Calculated properties

Sr3Pd3Si (P-1); r2SCAN+D3(BJ)-ATM; DOS within ~0.4 eV of E_F: 0.433 states/eV per atom
Pd4Cu3As (I4/mmm), neutral Pd-on-As antisite, 32-atom cell; r2SCAN+SOC; DOS within ~0.4 eV of E_F: 0.378 states/eV per atom
4Hc-TaSe2 (P63mc), Ge substituting for Se (site 2 of 4), 12.5% Ge; HSE06; DOS within ~0.4 eV of E_F: 0.505 states/eV per atom
CdO (Fm3̄m), W replacing Cd (WCd), substituted fraction x = 1/16; r2SCAN; DOS within ~0.4 eV of E_F: 0.197 states/eV per atom
MgSc2ZrO (P2/m); HSE06; DOS within ~0.4 eV of E_F: 0.505 states/eV per atom
Ge3Si2C (P3m1), Ga substituting for Si (site 1 of 2), 1 in 18; HSE06; DOS within ~0.4 eV of E_F: 0.051 states/eV per atom
Sc₃Ni₂Ga (P4/mmm), Mn replacing Ni (MnNi), substituted fraction x = 1/8; r2SCAN+rVV10; DOS within ~0.4 eV of E_F: 0.598 states/eV per atom
InSn₃Te₄ (P4/mmm), Ge replacing Sn (GeSn) (site 1 of 2), substituted fraction x = 1/12; r2SCAN+SOC; DOS within ~0.4 eV of E_F: 0.248 states/eV per atom
Fe₅Si (P3̄m1), Sn replacing Si (SnSi), substituted fraction x = 1/6; GAM; DOS within ~0.4 eV of E_F: 0.688 states/eV per atom; spin polarisation in the vicinity of the Fermi level: -40.40 %; total spin magnetic moment of the cell: 72.43 μ_B; maximum atom-resolved spin moment: 2.618 μ_B
AgCu₂GaS₄ (Pmn2₁); r2SCAN+SOC; DOS within ~0.4 eV of E_F: 0.648 states/eV per atom
L10 VIr (P4/mmm), Ga replacing Ir (Ga_Ir), 25% Ga doping; BEEF-vdW; DOS within ~0.4 eV of E_F: 0.956 states/eV per atom
Pd₂P (Cmc2₁); LDA; DOS within ~0.4 eV of E_F: 0.362 states/eV per atom
Ti₂AgAl₅ (P4/mmm), Hg replacing Al (HgAl) (next to 8 Al and 4 Ti), substituted fraction x = 1/20; r2SCAN; DOS within ~0.4 eV of E_F: 0.392 states/eV per atom
Mn (Cmcm); SCAN+rVV10; DOS within ~0.4 eV of E_F: 1.213 states/eV per atom
michenerite (PdBiTe); optB88-vdW; DOS within ~0.4 eV of E_F: 0.434 states/eV per atom
Y2RuPt3Ga4 (P-4m2), neutral Pt-on-Ga antisite (site 1 of 3), 30-atom cell; BEEF-vdW; DOS within ~0.4 eV of E_F: 0.495 states/eV per atom